Calculated properties

crystal  system  functional  remark  result
Mg4 supported on 4H-SiC(0001) with one H bonded to every surface Si atom  most stable configuration found, no reaction with the surface  HSE06+D3(BJ)//r2SCAN+rVV10  the same calculation in r2SCAN+rVV10 missed its lab check; a larger cell may hold a lower, longer shape  Eb = [n E_adatom/slab − E_cluster/slab − (n − 1) E_slab]/n 0.25 eV; per-atom atomization energy of the supported cluster, to free atoms and the bare surface 0.51 eV; fragmentation energy into adsorbed clusters of 2 and 2 atoms 0.56 eV
thermal NiCp2/O3 ALD of Ni on Ni(111)  doses: 10 Pa for 2 s then 100 Pa for 10 s, with 5 s purges  a mean-field microkinetic model on RPBE//rev-vdW-DF2 (worse than guessing on published processes)  this model missed its lab check; the growth of metal is probably false, as such processes give oxides; the model has no sink for the precursor's carbon, so any that stays limits growth; saturation is unsure, as dense layers rebuild the surface; no growth of Ni; that may be false, as this functional puts deposition too far uphill  net Ni loading per cycle at T = 300 °C 0.00 atoms/nm²; net Ni loading per cycle at T = 400 °C 0.00 atoms/nm²
O vacancy with 2 N in place of 2 O beside it near the interface of amorphous Al2O3 on amorphous SiO2  1.2 Å deep in a-Al2O3, measured from interface 1  HSE06  one site in one model  net magnetic moment (spin only) in charge state +2 0.00 μB
amorphous indium gallium zinc oxide with an atomic ratio of In:Ga:Zn = 1:1:4  Ga atom (bonded to 4 O; to 5 O without the defect; 2.32 Å from the defect) at an O vacancy (charge +2; the missing O was bonded to 1 In, 1 Ga and 2 Zn; nearest metals Zn at 2.1 Å, Zn at 2.3 Å, Ga at 2.3 Å, In at 2.6 Å and Ga at 2.9 Å)  HSE06 on r2SCAN geometries  such values missed their lab check; a learned potential made the glass  C_Q (e²qQ/h) of ⁷¹Ga -13.9 MHz
the 180° domain wall on (100) in polar orthorhombic (Pca21) ZrO2  with the tetragonal pattern kept and the polar layers shifted by half a cell, strained across the polar axis by +1.5% along a and 0% along b  HSE06 on r2SCAN+rVV10 geometries  not checked against measurements  areal energy density of the domain wall 236.6 mJ/m²
a-Al2O3/a-In3GaZn2O8 stack  Al atom (bonded to 3 O at 1.75 to 1.81 Å and 1 In at 2.89 Å; 1.6 Å from the defect's centre; 0.3 Å into the amorphous Al2O3 from the interface) at an O vacancy (charge 0; 0.6 Å into the amorphous In3GaZn2O8 from the interface) in a stack  HSE06 ΔSCF  atoms' shifts narrowly missed their lab check; one small model of the interface; the frozen core made Al's shifts 12% off in test molecules  Al 2p BE shift vs. the same atom without the defect -0.32 eV
elementary step CH3CH* + * → CH3C* + H* on Ir(100)  -  harmonic transition-state theory on optB88-vdW//rev-vdW-DF2  the same calculation in rev-vdW-DF2 missed its lab check on barriers  log10 k_fwd (s⁻¹) at 200 °C 11.5; log10 k_fwd (s⁻¹) at 300 °C 11.7; log10 k_fwd (s⁻¹) at 400 °C 12.0; log10 of the reverse rate coefficient in s⁻¹ per surface site at 300 °C, for unit coverages of the reacting species 4.1
hydrogen interstitial defect in amorphous In-Ga-Zn oxide of metal composition In:Ga:Zn = 1:4:1  average over sites  HSE06 + transition-state theory with r2SCAN prefactors  a learned potential made the glass; not checked against measurements; in r2SCAN it would probably ionise first at some sites  log₁₀ Γ (Γ in s⁻¹), minimum-barrier H hop between metal sites, charge -1, T = 100 °C 0.9
hydroxylated (001) surface of anatase TiO2 with 4.7 terminal OH groups per nm²  C atom (bonded to 3 H and C; one of 3 alike) of intact adsorbed NEt3, coverage = 0.78/nm2  HSE06 ΔSCF on r2SCAN+rVV10 geometries  not checked against measurements; the real surface's full reconstruction is left out; at best metastable, as a reacted form is lower  core-level C 1s binding-energy shift (relative to C bonded to 3 H and C in gaseous NEt3) -0.29 eV
clean Ta(110)  reaction C5H5* + H* → CpH (ligand's removal by adsorbed hydrogen; following CpH → C5H5* + H*), in-plane supercell area 1.23 nm²  transition-state theory on RPBE//r2SCAN+rVV10  not checked against measurements; the products lie above the transition state  decadic logarithm of the kinetic constant for passing over the barrier, k in s⁻¹, at 100 °C -0.8; decadic logarithm of the kinetic constant for passing over the barrier, k in s⁻¹, at 200 °C 2.2; decadic logarithm of the kinetic constant for passing over the barrier, k in s⁻¹, at 300 °C 4.1; decadic logarithm of the kinetic constant for passing over the barrier, k in s⁻¹, at 400 °C 5.5
adsorbed SiH4 on CoSi(100) (mixed Co/Si termination, CH2CHCH2 precoverage 3.4 nm⁻²)  slab cell with a surface area of 1.17 nm²  r2SCAN+rVV10//rev-vdW-DF2  the same calculation in rev-vdW-DF2 missed its lab check on clean surfaces; the layer rearranges into a higher form than its reference, and a lower one may exist; it may split as it lands; the slab's lower magnetic state isn't used  adsorption energy E_ads (negative = bound) -1.04 eV; ΔE_ads relative to the clean surface (positive = weaker adsorption) 0.28 eV
a shorted capacitor of wurtzite AlN (0001) between Ti-ended TiN(111) electrodes  8 cation planes thick, rock-salt TiN strained to fit the film, abrupt single-domain model, with 2/3 N added for each outermost cation at its top interface, polarized toward the top interface  PBEsol on r2SCAN+rVV10 geometries  not checked against measurements  internal electric field along the film normal (positive along the polarization) 4.4 MV/cm
sinoite (disilicon dinitride oxide)  cobalt incorporated on the silicon sublattice (CoSi), N↑ − N↓ equivalent to 6 μB at q = +1 and 5 μB at q = 0  DD-r2SCAN  such values missed their lab check  vertical emission energy for radiative capture of an electron by the defect in charge state +1 5.93 eV; vertical optical ionization energy, electron to the conduction band, initial charge state 0 7.76 eV; Eem for hole capture at q = 0 (vertical, if radiative) 0.29 eV; E_opt (vertical), hole photoionization to the valence band from charge +1 2.12 eV
substitutional nitrogen pair on neighboring Se sites in opposite sublayers of substrate-free monolayer MoSe2 (2H phase)  -  HSE06  such sites, shapes and spins missed their lab check  total spin moment, charge state 0 0.0 μB; total spin moment, charge state -1 1 μB; total spin moment, charge state -2 0.0 μB
the reaction Rh(C2H4)2(Cp)* + H* → Rh(C2H4)2* + CpH* on Rh(100)  -  r2SCAN+rVV10//rev-vdW-DF2  the same calculation in rev-vdW-DF2 missed its lab check; an adsorbate's ring lies on the surface, and has nearly left its metal; the path may rise further; the barrier may be far too high, as the path may not begin at the reactant's lowest pose; only an estimate, as no saddle converged  activation barrier from reactants adsorbed at infinite separation 1.08 eV
amorphous HfO2 with 6.7 OH per nm²  Si atom (bonded to O and 3 C) of intact adsorbed SiMe3(OH), coverage 0.84 per nm²  r2SCAN+rVV10  one small patch, and a learned potential made the glass  internuclear distance of the silicon-oxygen bond 1.68 angstrom; shortest Si–C bond 1.86 angstrom; largest bond length d(Si–C) 1.87 angstrom; perpendicular height above the outermost heavy atom of the adsorbate-free substrate 0.0 angstrom